Within rev-vdW-DF2, phenol adsorbed on bare Ru(0001) (non-dissociative adsorption, θ = 0.99 nm⁻²) is found to have a shortest bond length between an C atom of the adsorbate and an Ru atom of the surface of 2.17 Å.